We ran r2SCAN on an O atom (bonded to 2 In and 2 Ga; 3.36 Å from the defect) at interstitial H (charge +1; as a hydroxyl; nearest metals Ga at 2.4 Å, In at 2.6 Å, In at 2.8 Å, Zn at 2.9 Å and Ga at 3.1 Å) in non-crystalline InGaZnO4 formed by cooling at 270 kelvin per picosecond (remark: not checked against measurements; a learned potential made the glass; without the cell's charged background, about 0.2 eV higher per unit of positive charge; with the core hole its sign may differ) and found that its initial-state O 1s binding energy relative to the average for oxygen in the defect-free film is -0.12 eV and its initial-state O 1s core-level binding energy shift relative to the same atom in the defect-free structure is 0.06 eV.
We ran harmonic transition-state theory on rev-vdW-DF2 on cleavage of oxygen from surface-bound MoO2Br, with MoOBr and O both staying adsorbed, on tetragonal MoSi2(112) terminated by silicon (remark: this method missed its lab check on barriers; the surface itself rearranges) and found that its decadic logarithm of the forward rate coefficient in s⁻¹ at 200 °C is 2.3, its decadic logarithm of the forward rate coefficient in s⁻¹ at 300 °C is 4.1 and its decadic logarithm of the forward rate coefficient in s⁻¹ at 400 °C is 5.4.
We ran HSE06 on a K-on-Zn substitution in wurtzite ZnO (in its lowest form at each charge) (remark: not checked against measurements) and found that its CTL (0/-1) referenced to the valence band edge, cell volume changed hydrostatically by -1.5% is 0.363 eV, its CTL (0/-1) referenced to the valence band edge, cell volume changed hydrostatically by +1.5% is 0.426 eV, its (0/-1) charge transition level above the VBM at -2% biaxial strain in the (001) plane is 0.333 eV, its (0/-1) charge transition level above the VBM at +2% biaxial strain in the (001) plane is 0.458 eV, its CTL (0/-1) from the valence band edge at -1% strain, [100] uniaxial loading, most favourable orientation is 0.376 eV and its CTL (0/-1) from the valence band edge at +1% strain, [100] uniaxial loading, most favourable orientation is 0.392 eV.
When outward diffusion of H at the Ru/Si-terminated CsCl-type RuSi(110) surface (1.4 H atoms/nm², from its most stable site up to 2.15 Å deep to that on the surface) is calculated with BEEF-vdW on rescaled rev-vdW-DF2 geometries (remark: not checked against measurements), the E_a (overall, without ZPE) is 0.03 eV.
We ran rev-vdW-DF2 on the surface reaction SiI2N(C(CH3)(NCH(CH3)2))(CH(CH3)2)(ads) → iPr-AMD(ads) + SiI2(ads) on δ-Ni2Si(100) with Ni termination (lattice parameters b < a < c) (iPr-amd: N,N'-diisopropylacetamidinate) and found that its N-Si separation at the saddle point for the dissociating bond is 2.44 Å, its modulus of the imaginary harmonic frequency of the transition structure on a rigid slab is 91 cm^-1, its net Bader charge on the adsorbate in the activated complex is -0.21 e and its ZPE correction to E_a,fwd is -0.01 eV.
We ran transition-state theory on optB88-vdW//r2SCAN+rVV10 on the reaction MoO2Cl2 → MoO2Cl* + Cl* at a full inhibitor layer of aniline (bound by aniline → C6H6N* + ½ H2; 1.9 per nm²) on bare Ru(0001) (1.57 nm² cell, gas at 10 Pa) (remark: not checked against measurements; an upper limit; with estimated vibrations) and found that its base-10 logarithm of the per-site net rate in s⁻¹ at 250 °C, assuming no competing reactions is 4.2, its base-10 logarithm of the per-site net rate in s⁻¹ at 400 °C, assuming no competing reactions is 4.2 and its base-10 logarithm of the per-site net rate in s⁻¹ at 550 °C, assuming no competing reactions is 4.1.
When a Li interstitial defect in m-HfO2 (net spin 1 μB at charge 0 and 0 μB at charge -1) is calculated with HISS (remark: one charge is never the lowest (negative U); the host also self-traps holes; such values missed their lab check), the emission bandwidth at 0 K for hole capture by a center of charge -1 is 0.50 eV.
When the ligand-exchange pathway from PtCl2(CO)2 + SiH2I2 to PtClI(CO)2 + SiH2ClI in the gas phase is calculated with ωB97X-D3(BJ), the 298 K reaction entropy at 1 bar is 10.1 J/(mol K) and the ΔZPE_rxn is 0.1 kJ/mol.
We ran ωB97X-D3(BJ) on gaseous WEtCl5⁻ (doublet, anion of: pentachloro(ethyl)tungsten) and found that its largest chlorine–tungsten–chlorine bond angle is 180 deg.
We ran LAK + a Boltzmann-Landauer line model on a polycrystalline fcc Rh interconnect line with a 2 nm nonconducting liner (trench twice as deep as wide, 295 K, diffuse walls, grains as long as the conductor is wide) (remark: not checked against measurements; some of the line model's inputs missed their lab checks; the functionals differ widely on the bulk resistivity) and found that its R/L (w_trench = 10 nm) is 1500 Ω/μm, its R/L (w_trench = 15 nm) is 374 Ω/μm, its R/L (w_trench = 20 nm) is 161 Ω/μm and its R/L (w_trench = 50 nm) is 16.0 Ω/μm.
We ran r2SCAN + harmonic transition-state theory on C migration by the interstitial mechanism in Ir (Fm-3m) (remark: this method missed its lab check on diffusivities) and found that its log10 of the diffusion coefficient in m²/s at 100 °C is -27.2, its log10 of the diffusion coefficient in m²/s at 400 °C is -17.8, its log10 of the diffusion coefficient in m²/s at 800 °C is -13.5, its activation energy for diffusion from the Arrhenius slope at 400 °C is 1.55 eV and its base-10 logarithm of the Arrhenius prefactor for diffusion in m²/s at 400 °C is -6.2.
When a Cu-on-Rh substitution in RhAl (Pm-3m, no. 221) is calculated with r2SCAN, the defect relaxation volume (216-site supercell) is -0.1 Å^3, the shortest defect–Al distance is 2.57 Å and the QTAIM charge of the Cu defect atom is -0.89 e.
We ran r2SCAN+SOC + Boltzmann transport with a constant mean free path on Mo2GaC MAX phase (P63/mmc, no. 194) (r2SCAN structure) (remark: not checked against measurements) and found that its orbital contribution to the transverse MR ratio (3-axis avg., B·λ = 100 T·nm) is 2.2 %, its orbital contribution to the transverse MR ratio (3-axis avg., B·λ = 1000 T·nm) is 56 %, its longitudinal orbital magnetoresistance Δρ/ρ at Bℓ = 100 T nm, averaged over three axes is 0.22 % and its longitudinal orbital magnetoresistance Δρ/ρ at Bℓ = 1000 T nm, averaged over three axes is 4.4 %.
We ran RPBE//rev-vdW-DF2 on the elementary step CH3CH* + * → CH3C* + H* on Mo(321) (remark: not checked against measurements) and found that its reaction energy with each species adsorbed separately is -0.69 eV.
We ran r2SCAN on V_O near the a-SiO2/a-InGaZnO4 interface (1.2 Å into the amorphous InGaZnO4 from interface 2, total charge +1, reaction: H in the O vacancy → the vacancy + H on a nearby anion) (remark: one path at one site in one model; the products have a lower arrangement; only H's modes are counted; not checked against measurements) and found that its zero-point vibrational energy (ZPVE) correction to the forward barrier height, with H is -0.054 eV, its zero-point vibrational energy (ZPVE) correction to the forward barrier height, deuterium case is -0.038 eV, its zero-point shift of the backward barrier, protium is -0.179 eV, its ZPE(transition state) − ZPE(final state) for deuterium is -0.127 eV, its ΔZPE of reaction for H is 0.125 eV and its ΔZPE of reaction for D is 0.088 eV.
We ran HSE06+D3(BJ)//r2SCAN+rVV10 on a 6-atom Fe cluster on monolayer MoS2 (lowest form found, unreacted with the surface) (remark: the same calculation in r2SCAN+rVV10 missed its lab check; the program warned about an electronic state; its magnetic state differs between methods; the flat form isn't level) and found that its energy gain per atom on clustering of isolated adatoms (positive if clustering is favourable) is 0.86 eV and its average energy per atom needed to remove all atoms of the cluster from the surface to vacuum as free atoms is 2.05 eV.
When a Si self-interstitial in 4H-SiC (net spin 0 μB at charge +4 and 1 μB at charge +3, in a metastable form at charge +4) is calculated with HSE06 (remark: one charge is never the lowest (negative U); an unsure charge correction), the E(4+/3+) - E_VBM is 0.04 eV and the E_CBM - E(4+/3+) is 3.10 eV.
We ran rev-vdW-DF2 on the band of the symmetric Si-H stretch of SiH2 bonded to Si (one mode per cell) at the reacting site after the step Si2H6(g) → Si2H5* + H* (at the two atoms of one dimer (bare Si and bare Ge)) on clean Si(001)-(2×1) surface (2.4 nm² cell) (remark: the product may have lower forms) and found that its mean bond distance of the stretching bonds is 1.496 Å.
When a single Au adatom on bare α-quartz SiO2(0001), closed by siloxane bridges is calculated with r2SCAN+rVV10, the nearest-neighbor O distance at the saddle point of the minimum-barrier hop is 2.98 Å, the perpendicular height at the transition state for the most favourable hop, referenced to the clean surface's highest atom is 2.59 Å, the Bader charge at the transition state of the lowest-barrier hop is 0.01 e and the absolute Hirshfeld spin moment of the adatom at the saddle point of the easiest hop is 0.90 Bohr magnetons.
We ran HSE06-D3(BJ)//r2SCAN+rVV10 on the reaction [C2H3O2]* + Mo(cht)(CO)3 → [C2H3O2]Mo(cht)(CO)2* + CO (Mo(cht)(CO)3 = tricarbonyl(cycloheptatriene)molybdenum) at a full inhibitor layer of acetic acid (bound by AcOH + NH2* → C2H3O2* + NH3; 4.3 per nm²) on a-Si3N4 with an areal density of 4.3 per nm² for NH2 and 4.3 per nm² for NH (1.16 nm² cell) (remark: not checked against measurements; its edge-sharing tetrahedra may be unusually reactive; one patch of a glass that a learned potential made; the slab has a lower form) and found that its reaction energy from the separated reactants to the adsorbed products is 0.56 eV and its reaction energy including product desorption, relative to the separated reactants is 0.73 eV.
We ran r2SCAN ΔSCF on a Sb-on-Hf substitution in HfZrO4 (Pc, no. 7) (polar orthorhombic phase, Hf and Zr in alternate (001) planes, charge +1, atom: O with 1 Sb at 1.96 Å, 1 Hf at 2.22 Å and 1 Zr at 2.27 Å, 2.0 Å from the defect) (remark: such values missed their lab check) and found that its O 1s core-level shift relative to the same site in the perfect crystal is 0.73 eV, its ΔE_B(O 1s) relative to the perfect-crystal O site average is 0.51 eV, its initial-state contribution to the O 1s core-level shift relative to the same site in the perfect crystal is 0.86 eV and its screening contribution to the O 1s binding-energy shift with respect to the corresponding site in the pristine crystal is -0.13 eV.
We ran rev-vdW-DF2 on an ordered monolayer of the thiol C18H38S (R-SH → RS* + H*, R = octadecyl, H* on a surface anion) on bare GaN(10-10) (4.06 molecules per nm², 2 per cell) (remark: this kind of calculation missed its lab check; such changes were mostly too negative) and found that its surface-dipole contribution to the work function change on coating (vacuum-level step, no band bending) is -0.87 eV.
When the reaction Ni(dmap)2* + H* → Ni(dmap)* + Hdmap* on Ni(111) (Hdmap: 1-dimethylamino-2-propanol, dmap: 1-dimethylamino-2-propoxide) is calculated with harmonic transition-state theory on r2SCAN+rVV10//rev-vdW-DF2 (remark: the same calculation in rev-vdW-DF2 missed its lab check on barriers; the saddle is only one stage's, and another may be higher; DFT didn't follow the whole path), the log10 of the forward rate constant in s⁻¹ at 200 °C, per site at unit coverages is 2.0, the log10 of the forward rate constant in s⁻¹ at 300 °C, per site at unit coverages is 4.1, the log10 of the forward rate constant in s⁻¹ at 400 °C, per site at unit coverages is 5.5 and the base-10 logarithm of the per-site reverse rate constant in s⁻¹ at 300 °C and unit coverages is 9.4.
We ran r2SCAN ΔSCF on r2SCAN+rVV10 geometries on a surface Ti atom (bonded to 8 Si, and to F of the adsorbate; 2.1 Å below the adsorbate-free surface's top heavy atom) beside intact adsorbed MoF6 on clean (001) face of TiSi2 in the C54 structure (coverage 0.64 per nm²) (remark: its lab check passed, but had no case like this; the thin slab distorts; the surface is metastable, as it has a lower form; partly dissociated, with a bond stretched by over 18%; at best metastable, as a reacted form is lower; a bond of the surface opens) and found that its Ti 2p3/2 binding energy shift relative to the substrate peak is 0.60 eV, its Ti 2p3/2 initial-state shift vs. the substrate line is 0.91 eV and its final-state relaxation term in BE(Ti 2p3/2) − BE(substrate Ti 2p3/2) is -0.31 eV.
When interstitial O at the coincidence interface of NiAl(110) with bcc Ta(110) (one solute atom per 0.70 nm², matched at 2:3 surface cells, rotated by 0°, Ta strained by 0.1% and 0.1%) is calculated with RPBE (remark: the same calculation in r2SCAN missed its lab check; an idealized interface, with no sites tried inside the Ta; the conductor would break within itself first), the ΔW_sep per solute atom (Rice-Wang), solute on the Ta fracture surface, negative for embrittlement is -1.01 eV.
When the gas-phase reaction AsCl → As + Cl is calculated with CCSD(T)//PBE0-D3(BJ), the reaction enthalpy for bond cleavage at 298 K is 287.4 kJ/mol.
We ran HISS on molecular N2 at an interstitial site in a-In-Zn-O (In:Zn atomic ratio 1:5) (at a site beside a void where it rests at charge 0 as an N2 molecule, with N bonded to Zn at 2.26 Å, and N bonded to Zn at 2.44 Å, Fermi level at the conduction band minimum, against N2 gas) (remark: a learned potential made the glass; not checked against measurements; without dispersion; one site in one model; includes a lasting rearrangement of the glass) and found that its defect formation energy E^f[X^q] for q = 0 is 1.48 eV.
We ran r2SCAN on a Ga atom (bonded to 4 O; 3.60 Å from the defect) at an O vacancy holding one H (charge -1; as H on metal; the missing O was bonded to 3 Ga; nearest metals Ga at 1.7 Å, Ga at 1.9 Å, Ga at 2.2 Å, Ga at 2.7 Å and Ga at 3.2 Å) in Ga2O3 in the amorphous state (remark: such values missed their lab check; a learned potential made the glass; metals trap two of the electrons, and in HSE06 such forms are almost never as stable as charge +1) and found that its ⁷¹Ga C_Q is 4.1 MHz and its EFG asymmetry parameter η is 0.78.
We ran HSE06 on H_i defect in amorphous In-Ga-Zn oxide, cation ratio In:Ga:Zn = 3:1:2 (168-atom sample no. 4, Fermi level at the conduction band minimum, against ½H2) (remark: a learned potential made the glass; not checked against measurements) and found that its E_f at the most stable site (q = +1) is -1.39 eV and its most-stable-site formation energy (charge -1, only hydridic H counted at -1) is 0.89 eV.
When gaseous SiEt(NMe2)3 (name: tris(dimethylamino)(ethyl)silane) is calculated with r2SCAN-D4//ωB97X-D3(BJ) (remark: not checked against measurements), the ionization energy without geometry relaxation is 6.94 eV and the adiabatic ionization energy is 6.72 eV.
When the reaction Si-H* + ZrCl4 → Si-ZrCl3* + HCl (ligand exchange on a hydrogen-ended surface) on dimerized Si0.5Ge0.5(100)-2×1 with one H adsorbed at each end of every dimer (1.22 nm² cell) is calculated with HSE06-D3(BJ)//r2SCAN+rVV10 (remark: not checked against measurements; one random arrangement of the alloy), the precursor-state adsorption energy before reaction (negative = bound) is -0.75 eV, the E_rxn (separated products vs. separated reactants) is 1.02 eV, the pre-desorption reaction energy, from separated reactants to adsorbed products is 0.62 eV and the ΔE_des of the gaseous product is 0.40 eV.
When Si-N bond breaking by H2O (H3PO4-assisted, aqueous, Si3N4 cluster model Si(NHSiH3)2(OH)-NHSiH3) (3 further explicit waters, etchant at 1 mol/L, associative path) is calculated with PBE0-D3(BJ)/SMD//B3LYP-D4 (remark: this method missed its lab check), the Gibbs energy of the third reaction intermediate (adduct) minus the summed Gibbs energies of the individual reactants at 25 °C is 31.7 kJ/mol, the Gibbs energy ΔG of the 2-fold H-transfer transition state TS4 referenced to the separate reactants at 25 °C is 29.9 kJ/mol, the Gibbs free energy of the fourth intermediate (adduct) relative to the separated reactants at 25 °C is 22.4 kJ/mol, the Gibbs free energy of the fifth intermediate (adduct) relative to the separated reactants at 25 °C is 8.0 kJ/mol, the free energy of the sixth transition state (Si-N bond breaking) relative to the isolated reactants at 25 °C is 28.6 kJ/mol and the G_rel of the product complex (25 °C, reference: infinitely separated reactants) is -21.4 kJ/mol.